Crystal	Symmetry	Method	Result
SnZrO4	#65	DFT (r2SCAN)	shallow-donor binding energy in the hydrogenic effective-mass approximation 21.3 meV; donor Bohr radius 18.3 Å; static relative permittivity εr screening a point charge 18.3
Sn7Co2La3	#65	DFT (PBEsol)	magnetization M 0.00 μB per atom